PET-OMat-S (machine-learned potential) gives a neutral missing zirconium atom in ZrHfO4 [P-4m2] (24-atom cell, from the pure elements) an energy of formation of 16.09 eV.
SevenNet-0 (machine-learned potential) gives a neutral missing oxygen atom (site 4 of 4) in GeSiO4 [Pc] (24-atom cell, from the pure elements) an energy of formation of 4.25 eV.
DFT-PBEsol gives a neutral missing oxygen atom (4-fold site) in HfO2 [Pca21] (24-atom cell, Hf-rich) an energy of formation of 0.89 eV.
DFT-PBEsol gives a neutral missing carbon atom (next to 3 Mo and 3 W) in MoWTiC2 [R3m] (35-atom cell, from the pure elements) an energy of formation of -0.78 eV.
PBE+D3(BJ) gives a neutral Bi-on-Sb antisite (site 1 of 3) in BiSb3Se2Te4 [P1] (30-atom cell, from the pure elements) an energy of formation of -0.27 eV.
MACE-MPA-0 (machine-learned potential) gives a neutral missing oxygen atom (site 2 of 4) in Ta2YLaO8 [P2] (24-atom cell, from the pure elements) an energy of formation of 6.31 eV.
vdW-DF-cx predicts that neutral hydrogen in an interstitial position in B1 LiCl (32-atom cell, Li-rich) has an energy of formation of 2.71 eV.
DFT-PBEsol gives a neutral As vacancy (site 1 of 4) in Ga3SbAs2 [P3m1] (48-atom cell, from the pure elements) (remark: doubtful) an energy of formation of 2.63 eV.
DFT-PBEsol predicts that a neutral Ta-on-Nb antisite in VTaNbC3 [P3m1] (24-atom cell, from the pure elements) has an energy of formation of -0.15 eV.
PET-OMat-S (machine-learned potential) predicts that neutral antimony on the platinum site (next to 6 Bi) in Bi7Pt4Sb [R3] (24-atom cell, from the pure elements) has an energy of formation of 1.29 eV.
LAK predicts that a neutral Hg vacancy in HgIn [R-3m] (32-atom cell, Hg-rich) (remark: doubtful: it includes the strain energy of another functional's geometry) has an energy of formation of -0.45 eV.
PBE+D3(BJ) gives a neutral selenium self-interstitial in antifluorite Li2Se (48-atom cell, Se-rich) (remark: doubtful: it includes the strain energy of another functional's geometry) an energy of formation of 1.43 eV.